DFT results

According to rev-vdW-DF2, the reaction SiCl4* → SiCl3* + Cl* on Si-terminated NbSi2(10-12) precovered with 16.3 F per nm² (1.53 nm² cell) (remark: this method missed its lab check on clean surfaces' barriers; the layer has a lower arrangement that the search missed; the barrier may be too high, as the path starts above the reactants' lowest state; the surface itself rearranges; counts from the reactant's rearranged layer; the top may be too high, as its layer is in a higher form than the reactant's; may include a further rebuilding of the surface) has an ETS − E(gas-phase reactant) of 3.06 eV and a coverage-induced shift of the transition-state energy from its clean-surface value, both relative to the gas phase of 3.02 eV.
According to DFT-HSE06, interstitial O near the interfaces of the Hf₀.₅Zr₀.₅O₂/SiO₂/Si(001) structure (SiO₂/Si(001) interface 1 (upper Si face), 0.9 Å into the a-SiO₂, bound to 2 Si in the +1 charge state and 2 Si in the -2 state) (remark: one site in one model; its rebonding leaves an atom further out short of a bond; the defect moves or rebonds away from this site; this method missed its lab check) has a Fermi-contact term A_iso for Si-29, atom of highest spin density, q = +1 of -150.1 MHz.
According to r2SCAN+rVV10, zinc cluster (n = 5) on a bare NiAl(110) substrate (lowest-energy geometry found, no chemical reaction with the support) (remark: this method missed its lab check; a larger cell may hold a lower, longer shape; the flat form isn't level) has a dissociation energy for loss of one atom as an isolated adatom of 0.42 eV.
According to rev-vdW-DF2, CH₃CC* on Al/Rh-terminated RhAl(110) precovered with 15.8 Al*/nm² (1.01 nm² of surface per periodic cell) (remark: the surface itself rearranges) has a work function change upon adsorption, ΔΦ of -0.12 eV and a highest unscaled harmonic adsorbate frequency ω_max of 2987 cm⁻¹.
At the DFT-r2SCAN level, an O atom (bonded to 3 Ga; 3.60 Å from the defect) at interstitial H (charge +1; as a hydroxyl; nearest metals Ga at 2.4 Å, Ga at 2.5 Å, Ga at 2.5 Å, Ga at 2.6 Å and Ga at 3.0 Å) in amorphous Ga2O3 (remark: such values missed their lab check; a learned potential made the glass) shows a ¹⁷O quadrupole coupling constant (C_Q) of 6.15 MHz and an EFG tensor asymmetry of 0.21.
At the r2SCAN molecular dynamics level, the recoil ejection of SiF3 from the surface of H-terminated Si(110) (one H per surface Si) after addition of 2.4 HF per nm² (single 5.433 eV recoil event, entire SiF₃ fragment knocked perpendicularly away from the surface, initially held by 1 Si–Si bond with its Si atom 0.95 Å lower than the highest atom, lateral cell area 1.25 nm², 0 K) shows a magnetic moment enclosed by the atom-centred spheres of the SiF₃ at a simulation time of 14.8 fs of 0.00 Bohr magnetons, a magnetic moment enclosed by the atom-centred spheres of the SiF₃ at a simulation time of 31.3 fs of 0.00 Bohr magnetons, a magnetic moment enclosed by the atom-centred spheres of the SiF₃ at a simulation time of 50.8 fs of 0.00 Bohr magnetons, a magnetic moment enclosed by the atom-centred spheres of the SiF₃ at a simulation time of 73.3 fs of 0.00 Bohr magnetons and a magnetic moment enclosed by the atom-centred spheres of the SiF₃ at a simulation time of 101.8 fs of 0.35 Bohr magnetons.
At the harmonic transition-state theory on RPBE//rev-vdW-DF2 level, the reaction SiHCl3* → SiCl3* + H* on Si-terminated MnP-type RhSi(011) (axes b < a < c) precovered with 7.6 Cl per nm² (1.58 nm² cell) (remark: the layer rearranges into a higher form than its reference, and a lower one may exist; may be too fast, as any rise to the separated fragments isn't counted; the reactant is unbound in this method, so this means little) shows a log10 of the forward rate coefficient in s⁻¹ at 200 °C of -16.2, a log10 of the forward rate coefficient in s⁻¹ at 300 °C of -11.5 and a log10 of the forward rate coefficient in s⁻¹ at 400 °C of -8.1.
At the DD-PBE0 on HSE06 geometries level, B_{Al}-B_{Al} in wurtzite aluminum nitride (charge -1, spin 1/2, about C1 symmetry, nucleus: B with 4 N at 1.52 to 1.72 Å, part of the defect, 3.79 Å from the atom with the most spin) (remark: this charge is never the stable one) shows a ¹¹B isotropic HFCC of -0.14 MHz, a dipolar hyperfine coupling T of ¹¹B (A∥ = a_iso + 2T) of 0.27 MHz, a ¹¹B quadrupolar coupling constant CQ of -1.38 MHz and an atomic spin population (Voronoi partitioning) of 0.000 electrons.